Compound; System; Theory; Remark; Diagonal component of the surface stress tensor along the 5.34 Å cell edge (tension positive) [N/m]; Surface stress τ transverse to the 5.34 Å unit-cell edge (τ > 0 tensile) [N/m]; Magnitude of the shear component of the surface stress along the 5.34 Å axis [N/m]
free-standing slab model of the anatase (I41/amd) TiO2 (112) surface containing 10 cation layers; before adsorption; r2SCAN+rVV10; not checked against measurements; -1.43; -0.06; 0.00